At the harmonic transition-state theory on rev-vdW-DF2 level, the reaction Cu(P(CH3)3)(acac)* → Cu(CH3C(O)CHC(CH2)O)(P(CH3)3)* + H* on Al-terminated θ-CuAl2(001) precovered with 1.6 acac per nm² (1.83 nm² cell, acac: acetylacetonate) (remark: this method missed its lab check on clean surfaces' barriers; the surface itself rearranges; any barrier to entering the layer is left out; may be too fast, as any rise to the separated fragments isn't counted) shows a log₁₀ of the reaction probability per gas-surface collision at 300 °C, without blocking by the layer of 0.0. According to HSE06 hybrid DFT, O-deficient site (V_O) with 2 F added, close to the monoclinic HfO2(001)/a-SiO2 interface (0.7 Å from interface 1 in m-HfO2) (remark: one site in one model; includes a wider rearrangement of the stack; not checked against measurements) has a binding energy (positive if bound) relative to 2 separate atoms of interstitial F 3.4 Å into the monoclinic HfO2 (Fermi level at the VBM of monoclinic HfO2) of 7.33 eV.